DFT results

crystal & system & method & remark & result \\
\hline
a-SiO2 terminated by OH at an areal density of 4.1 nm⁻² & band of the rock of CH3 bonded to Si (the 2nd highest in wavenumber of 3 such; one mode per cell) at the reacting site after the step O-H* + SiMe3(NMe2) → O-SiMe2(NMe2)* + CH4, slab model with a cell area of 1.5 nm² & DFT (PBEsol) & such values missed their lab check in r2SCAN+rVV10; one small patch, and a learned potential made the glass; the product may have lower forms & harmonic normal-mode frequency 715 1/cm \\
silicon & tellurium–oxygen complex (Te(Si)–O(i)), charge 0, Cs symmetry, local vibrational mode: the highest of 2, an asymmetric Si-O-Si stretch & HSE06 at r2SCAN's lattice & - & vibrational wavenumber in the harmonic approximation using a cell with 64 sites and a single k point 1123 1/cm \\